the cleavage of the B–O bond in the borosilicate glass model cluster B(OH)2-OSi(OH)3 by aqueous HCl (3 further explicit waters, etchant at 1 mol/L, its parts already together, associative path) was studied in PBE0-D3(BJ)/SMD//B3LYP-D4 (remark: this method missed its lab check), where its Gibbs energy of the product complex relative to the separated reactants (25 °C) equals 56.1 kJ/mol.
Within ωB97M-V/C-PCM//B3LYP-D4, the aqueous cleavage of the Si-N bond of SiCl(OH)2-NHSiH3 (a cluster model of nitride with leftover Cl) by two HF (3 further explicit waters, etchant at 1 mol/L, its parts already together, associative path) (remark: this method missed its lab check) is found to have a Gibbs energy of the product complex relative to the separated reactants (25 °C) of -75.0 kJ/mol.
Within ωB97M-V/SMD//B3LYP-D4, the breaking of the Sc-N bond in a cluster model of ScN, Sc(OH)F(H2O)-NHSc(OH)2(H2O), on reaction with HF2⁻ in the aqueous phase (3 further explicit waters, etchant at 1 mol/L, a path on which the metal first binds the new group) (remark: this method missed its lab check; includes the metal's uptake of water; the metal may hold too few waters; forms with a further bridge, which can be much lower, were left out) is found to have a Gibbs energy of the product complex relative to the separated reactants (25 °C) of -214.7 kJ/mol.
Si–Si bond rupture in aqueous medium with OH⁻ as the etching species (silicon represented by the cluster Si(SiH3)(OH)2–SiH3) (no further explicit waters, etchant at 1 mol/L, associative path) was studied in DLPNO-CCSD(T)/CBS//B3LYP-D4 plus ωB97M-V/SMD solvation (remark: this method missed its lab check; with so few waters the separated reactants lie too high, so the etchant seems too reactive), where its Gibbs energy of the product complex relative to the separated reactants (25 °C) equals -154.0 kJ/mol.
the aqueous cleavage of the Si-N bond of Si(NH2)(OH)2-N(SiH3)2 (a cluster model of silicon nitride) by H2PO4⁻ (3 further explicit waters, etchant at 1 mol/L, associative path) was studied in PBE0-D3(BJ)/SMD//B3LYP-D4 (remark: this method missed its lab check), where its Gibbs energy of the product complex relative to the separated reactants (25 °C) equals -17.4 kJ/mol.
the aqueous cleavage of the Si-B bond of SiF3-BH3⁻ (a cluster model of boron-doped silicon) by water (3 further explicit waters, in pure water, associative path) was studied in LC-ωPBE-D3(BJ)/SMD//B3LYP-D4 (remark: this method missed its lab check), where its Gibbs energy of the product complex relative to the separated reactants (25 °C) equals -30.1 kJ/mol.
Within r²SCAN-D4/SMD//B3LYP-D4, Si–Sb bond rupture of SiF3–SbH2, a Si:Sb cluster model, by water-solvated OH⁻ (3 further explicit waters, etchant at 1 mol/L, associative path) (remark: this method missed its lab check) is found to have a Gibbs energy of the product complex relative to the separated reactants (25 °C) of -142.0 kJ/mol.
hydrolytic cleavage of the silicon–germanium bond of the SiGe model compound SiH2(OH)-GeH3 facilitated by aqueous NH3 (3 further explicit waters, etchant at 1 mol/L, associative path) was studied in LC-ωPBE-D3(BJ)/SMD//B3LYP-D4 (remark: this method missed its lab check), where its Gibbs energy of the product complex relative to the separated reactants (25 °C) equals -57.0 kJ/mol.
the aqueous cleavage of the Si-N bond of Si(NHSiH3)(NH2)2-NHSiH3 (a cluster model of silicon nitride) by F⁻ with NH4⁺ (3 further explicit waters, etchant at 1 mol/L, its parts already together, associative path) was studied in PBE0-D3(BJ)/SMD//B3LYP-D4 (remark: this method missed its lab check), where its Gibbs energy of the product complex relative to the separated reactants (25 °C) equals -37.0 kJ/mol.
Within ωB97M-V/C-PCM//B3LYP-D4, the breaking of the Ge-O bond in a cluster model of GeO2, Ge(OGeH3)(OH)2-OGeH3, on reaction with HF2⁻ in the aqueous phase (3 further explicit waters, etchant at 1 mol/L, associative path) (remark: this method missed its lab check) is found to have a Gibbs energy of the product complex relative to the separated reactants (25 °C) of -6.9 kJ/mol.
Within r²SCAN-D4/SMD//B3LYP-D4, the aqueous cleavage of the Zr-O bond of Zr(OH)3-OZr(OH)3 (a cluster model of ZrO2) by F⁻ (2 further explicit waters, etchant at 1 mol/L, a path on which the metal first binds the new group) (remark: this method missed its lab check; includes the metal's uptake of water; the metal may hold too few waters; forms with a further bridge, which can be much lower, were left out) is found to have a Gibbs energy of the product complex relative to the separated reactants (25 °C) of -48.6 kJ/mol.
Si(SiH3)3-F + H2O (aqueous Si-F cleavage assisted by HF, cluster model of halogen-etched Si) (3 further explicit waters, etchant at 1 mol/L, associative path) was studied in PBE0-D3(BJ)/SMD//B3LYP-D4 (remark: this method missed its lab check), where its Gibbs energy of the product complex relative to the separated reactants (25 °C) equals 28.5 kJ/mol.
the cleavage of the Si–O bond by HF in water for the Si(OH)3-OSi(OH)3 cluster model of SiO2 (6 further explicit waters, etchant at 1 mol/L, associative path) was studied in r²SCAN-D4/SMD//B3LYP-D4 (remark: this method missed its lab check), where its Gibbs energy of the product complex relative to the separated reactants (25 °C) equals -10.6 kJ/mol.
Within r²SCAN-D4/SMD//B3LYP-D4, HF-induced Hf–O bond scission in Hf(OSiH3)2(OH)-OSiH3 (a cluster representing hafnium silicate) in water (3 further explicit waters, etchant at 1 mol/L, a path on which the metal first binds the new group) (remark: this method missed its lab check; includes the metal's uptake of water; the metal may hold too few waters; forms with a further bridge, which can be much lower, were left out) is found to have a Gibbs energy of the product complex relative to the separated reactants (25 °C) of -65.4 kJ/mol.
Within ωB97M-V/SMD//B3LYP-D4, the cleavage of the Si–O bond by HF in water for the SiF3-OSiH3 cluster model of SiO2 (6 further explicit waters, etchant at 1 mol/L, associative path) (remark: this method missed its lab check) is found to have a Gibbs energy of the product complex relative to the separated reactants (25 °C) of -0.7 kJ/mol.
Within LC-ωPBE-D3(BJ)/SMD//B3LYP-D4, the aqueous cleavage of the Si-N bond of Si(OSiH3)(NH2)2-NHSiH3 (a cluster model of silicon oxynitride) by H2PO4⁻ (3 further explicit waters, etchant at 1 mol/L, associative path) (remark: this method missed its lab check) is found to have a Gibbs energy of the product complex relative to the separated reactants (25 °C) of -27.7 kJ/mol.
the breaking of the Ta-O bond in a cluster model of Ta2O5, TaO(OH)2-OTaO(OH)2, on reaction with HF2⁻ in the aqueous phase (1 further explicit water, etchant at 1 mol/L, a path on which the metal first binds the new group) was studied in PBE0-D3(BJ)/SMD//B3LYP-D4 (remark: this method missed its lab check; includes the metal's uptake of water; the metal may hold too few waters; with so few waters the separated reactants lie too high, so the etchant seems too reactive; forms with a further bridge, which can be much lower, were left out), where its Gibbs energy of the product complex relative to the separated reactants (25 °C) equals -64.8 kJ/mol.
Within ωB97M-V/C-PCM//B3LYP-D4, the aqueous cleavage of the Si-N bond of Si(NH2)(OH)2-N(SiH3)2 (a cluster model of silicon nitride) by H3PO4 with H3O⁺ (3 further explicit waters, etchant at 1 mol/L, its parts already together, associative path) (remark: this method missed its lab check) is found to have a Gibbs energy of the product complex relative to the separated reactants (25 °C) of -26.0 kJ/mol.
Within LC-ωPBE-D3(BJ)/SMD//B3LYP-D4, the Si-O bond-breaking step in wet etching of low-k OSG (modeled by the Si(CH3)F2-OSiH3 cluster) by HF plus H3O⁺ in water (3 further explicit waters, etchant at 1 mol/L, its parts already together, associative path) (remark: this method missed its lab check) is found to have a Gibbs energy of the product complex relative to the separated reactants (25 °C) of 31.2 kJ/mol.
Within LC-ωPBE-D3(BJ)/SMD//B3LYP-D4, Si–Si bond rupture in aqueous medium with NH2O⁻ as the etching species (silicon represented by the cluster Si(SiH3)2F–SiH3) (3 further explicit waters, etchant at 1 mol/L, associative path) (remark: this method missed its lab check) is found to have a Gibbs energy of the product complex relative to the separated reactants (25 °C) of -112.7 kJ/mol.
Within ωB97M-V/SMD//B3LYP-D4, the aqueous cleavage of the Zr-O bond of Zr(OH)2F-OZr(OH)3 (a cluster model of ZrO2) by HF with H3O⁺ (3 further explicit waters, etchant at 1 mol/L, its parts already together, a path on which the metal first binds the new group) (remark: this method missed its lab check; includes the metal's uptake of water; the metal may hold too few waters; forms with a further bridge, which can be much lower, were left out) is found to have a Gibbs energy of the product complex relative to the separated reactants (25 °C) of -164.7 kJ/mol.
solution-phase (water) cleavage of the Si–C bond in the SiC or SiCO model cluster Si(OH)F2–CH2SiH3 by two HF (3 further explicit waters, etchant at 1 mol/L, its parts already together, associative path) was studied in ωB97M-V/SMD//B3LYP-D4 (remark: this method missed its lab check), where its Gibbs energy of the product complex relative to the separated reactants (25 °C) equals -89.6 kJ/mol.
the cleavage of the Si–O bond by H3PO4 in water for the Si(OH)3-OSi(OH)3 cluster model of SiO2 (2 further explicit waters, etchant at 1 mol/L, associative path) was studied in LC-ωPBE-D3(BJ)/SMD//B3LYP-D4 (remark: this method missed its lab check), where its Gibbs energy of the product complex relative to the separated reactants (25 °C) equals 14.4 kJ/mol.
the aqueous cleavage of the Si-N bond of Si(OSiH3)3-NHSiH3 (a cluster model of silicon oxynitride) by HF2⁻ with NH4⁺ (3 further explicit waters, etchant at 1 mol/L, its parts already together, associative path) was studied in r²SCAN-D4/SMD//B3LYP-D4 (remark: this method missed its lab check), where its Gibbs energy of the product complex relative to the separated reactants (25 °C) equals -29.0 kJ/mol.
hydrolytic cleavage of the silicon–oxygen bond of the SiO2 model compound Si(OSiH3)3-OH facilitated by aqueous NH3 (3 further explicit waters, etchant at 1 mol/L, associative path) was studied in ωB97M-V/C-PCM//B3LYP-D4 (remark: this method missed its lab check), where its Gibbs energy of the product complex relative to the separated reactants (25 °C) equals 19.1 kJ/mol.
Within PBE0-D3(BJ)/SMD//B3LYP-D4, cleavage of the Si-O bond of Si(OH)2-O by H3PO4 with H3O⁺ in aqueous solution, ring Si(OH)2O(SiH2O)2 (cluster model of strained SiO2) (3 further explicit waters, etchant at 1 mol/L, its parts already together, associative path) (remark: this method missed its lab check) is found to have a Gibbs energy of the product complex relative to the separated reactants (25 °C) of 7.7 kJ/mol.
the aqueous reaction Si(NH2)3-N(SiH3)2 + NH2O⁻ (Si–N scission, SiN_x cluster model) (3 further explicit waters, etchant at 1 mol/L, associative path) was studied in LC-ωPBE-D3(BJ)/SMD//B3LYP-D4 (remark: this method missed its lab check), where its Gibbs energy of the product complex relative to the separated reactants (25 °C) equals -10.3 kJ/mol.
the aqueous cleavage of the Si-O bond of SiF3-OSi(OH)F2 (a cluster model of SiO2) by water (helped by H3PO4) (3 further explicit waters, etchant at 1 mol/L, associative path) was studied in r²SCAN-D4/SMD//B3LYP-D4 (remark: this method missed its lab check), where its Gibbs energy of the product complex relative to the separated reactants (25 °C) equals 10.6 kJ/mol.
the oxidation of the Ge–Si bond in Ge(SiH3)3-SiH3 (a cluster model of SiGe) by aqueous H2O2 in the presence of NH3 (3 further explicit waters, etchant at 1 mol/L, its parts already together, multistep oxidation) was studied in PBE0-D3(BJ)/SMD//B3LYP-D4 (remark: this method missed its lab check), where its Gibbs energy of the product complex relative to the separated reactants (25 °C) equals -356.6 kJ/mol.
HF2⁻-mediated In–O bond breaking with NH4⁺ participation in the In2O3 model compound In(OH)2(H2O)-OIn(OH)2(H2O) in water (3 further explicit waters, etchant at 1 mol/L, its parts already together, a path on which the metal first binds the new group) was studied in r²SCAN-D4/SMD//B3LYP-D4 (remark: this method missed its lab check; includes the metal's uptake of water; the metal may hold too few waters; forms with a further bridge, which can be much lower, were left out), where its Gibbs energy of the product complex relative to the separated reactants (25 °C) equals -72.9 kJ/mol.
Within ωB97M-V/C-PCM//B3LYP-D4, acid hydrolysis of the Si–O bond in Si(OH)3-OAl(OH)2(H2O) (aluminum silicate cluster model) with H3O⁺ in aqueous solution (3 further explicit waters, etchant at 1 mol/L, associative path) (remark: this method missed its lab check; includes the metal's uptake of water; the metal may hold too few waters; forms with a further bridge, which can be much lower, were left out) is found to have a Gibbs energy of the product complex relative to the separated reactants (25 °C) of -5.5 kJ/mol.